compound & symmetry & method & net magnetic moment μ [μB per atom] \\
\hline
BeZrN$_2$ & No. 122 & DFT-r2SCAN & 0.00 \\